Computed values

bulk diffusion of H in Cu | RPBE+D4 (remark: the same calculation in r2SCAN missed its lab check) | energy of the substitutional H above the most stable state of H there: 1.47 eV | energy of the interstitial H above the most stable state of H there: 0.00 eV
H diffusion along the coincidence interface of Cu(111) with Ta-terminated trigonal Ta2N(0001), near-coincidence 13:9 cell, rotated through 13.9°, Ta₂N layer under -1.2% and -1.2% in-plane strain | RPBE (remark: the same calculation in r2SCAN missed its lab check; an idealized interface) | energy of the substitutional H above the most stable state of H there: 0.54 eV | energy of the interstitial H above the most stable state of H there: 0.00 eV